We ran r2SCAN ΔSCF on r2SCAN+rVV10 geometries on a C atom (in C4H12N2Sb; bonded to 3 H and N; 1.1 Å above the adsorbate-free surface's top heavy atom; one of 3 alike) of the adsorbed product of the step O-H* + Sb(NMe2)3 → O-Sb(NMe2)2* + HNMe2 on OH-terminated m-HfO2(-111) (terminal OH: 2.3 nm⁻², bridging OH: 2.3 nm⁻²) (at a coverage of 0.76/nm²) (remark: not checked against measurements; the product may have lower forms; less sure, as electrons probably drifted into a level that the hole pulls down) and found that its core-level C 1s binding-energy shift (relative to C bonded to 3 H and N in gaseous Sb(NMe2)3) is -0.09 eV and its final-state (screening) part of the C 1s shift (relative to C bonded to 3 H and N in gaseous Sb(NMe2)3) is -1.17 eV.
We ran r2SCAN ΔSCF on HSE06 geometries on a C atom (bonded to 1 H at 1.10 Å and 3 Si at 1.90 to 2.15 Å; 2.2 Å from the defect's centre; 0.9 Å into the amorphous SiO2 from the interface at the Si face (0001) of 4H-SiC) at an O vacancy (charge +1; spin moment 1 μB; 2.0 Å into the amorphous SiO2 from the interface at the Si face (0001) of 4H-SiC) in a stack of SiO2 (nitrided) on SiC (4H polytype, polar planes) (remark: atoms' shifts narrowly missed their lab check; one small model of the interface; the mean of any spin-split line; atoms move off their sites; the carrier is trapped on other atoms nearby; includes this model's interface dipole) and found that its core-level C 1s binding-energy shift (relative to the mean line inside the 4H-SiC without the defect) is 0.84 eV.
When a C atom (in C4H12N2Zr; bonded to 3 H and N; one of 4 alike) of the adsorbed product of the step O-H* + O-Zr(NMe2)3* → (O)2Zr(NMe2)2* + HNMe2 (earlier: Zr(NMe2)4 binds at O-H and loses NMe2 as HNMe2) on amorphous InGaZnO4 with 6.9 OH groups/nm² (at a coverage of 0.86/nm²) is calculated with r2SCAN ΔSCF on r2SCAN+rVV10 geometries (remark: not checked against measurements; one small patch, and a learned potential made the glass; the surface is metastable, as it has a lower form; the product may have lower forms), the core-level C 1s binding-energy shift (relative to C bonded to 3 H and N in gaseous Zr(NMe2)4, a mean over 8 such atoms) is -0.81 eV, the initial-state part of the C 1s shift (relative to C bonded to 3 H and N in gaseous Zr(NMe2)4, a mean over 8 such atoms) is 0.07 eV and the final-state (screening) part of the C 1s shift (relative to C bonded to 3 H and N in gaseous Zr(NMe2)4, a mean over 8 such atoms) is -0.88 eV.
We ran r2SCAN ΔSCF on r2SCAN+rVV10 geometries on a C atom (in a molecule with no bond to the surface; bonded to 3 H and O; one of 3 alike) of intact adsorbed Si(nPr)(OMe)3 on amorphous SiO2 with 4.1 OH groups/nm² (at a coverage of 0.69/nm²) (remark: not checked against measurements; one small patch, and a learned potential made the glass; the surface is metastable, as it has a lower form) and found that its core-level C 1s binding-energy shift (relative to C bonded to 3 H and O in gaseous Si(nPr)(OMe)3, a mean over 3 such atoms) is -0.03 eV, its initial-state part of the C 1s shift (relative to C bonded to 3 H and O in gaseous Si(nPr)(OMe)3, a mean over 3 such atoms) is 0.60 eV and its final-state (screening) part of the C 1s shift (relative to C bonded to 3 H and O in gaseous Si(nPr)(OMe)3, a mean over 3 such atoms) is -0.63 eV.
We ran PBEsol ΔSCF on r2SCAN+rVV10 geometries on a C atom (bonded to 2 H, O and C; one of 4 alike) of intact adsorbed Hf(OEt)4 on clean Mo(110) surface (at a coverage of 0.65/nm²) (remark: not checked against measurements) and found that its core-level C 1s binding-energy shift (relative to C bonded to 2 H, O and C in gaseous Hf(OEt)4, after adding the adsorbate-free surface's work function) is -1.06 eV.
We ran PBEsol ΔSCF on r2SCAN+rVV10 geometries on a C atom (in C2H5; bonded to 2 H and C, and to Si of the surface; one of 2 alike) of reacted GaEt3 (split into C2H5Ga (on N) and 2 × C2H5 (on Si)) on bare β-Si3N4(0001) (coverage 0.67 per nm²) (remark: not checked against measurements; the surface is metastable, as it has a lower form; other products may be lower) and found that its core-level C 1s binding-energy shift (relative to C bonded to 2 H, C and Ga in gaseous GaEt3) is -0.37 eV.
We ran PBEsol ΔSCF on r2SCAN+rVV10 geometries on a C atom (in C11H25HfN3; bonded to H, 2 C and Hf; one of 5 alike) of reacted HfCp(NMe2)3 (turned into C11H25HfN3 (with H2 from the slab, on O)) on hydroxylated β-Ga2O3(010) surface with 5.8 terminal and 5.8 bridging OH groups per nm² (at a coverage of 0.73/nm²) (remark: not checked against measurements; other products may be lower) and found that its core-level C 1s binding-energy shift (relative to C bonded to H, 2 C and Hf in gaseous HfCp(NMe2)3) is -0.01 eV.
We ran PBEsol ΔSCF on r2SCAN+rVV10 geometries on a C atom (in C2H5; bonded to 2 H and C, and to Ge of the surface) of the adsorbed product of the step Ge-H* + ZnEt2 → Ge-Et* + ZnHEt on Ge(100)-(2×1), with one H on each dimer atom (coverage 0.78 per nm²) (remark: not checked against measurements; the product may have lower forms) and found that its core-level C 1s binding-energy shift (relative to C bonded to 3 H and C in gaseous ZnEt2) is -1.63 eV.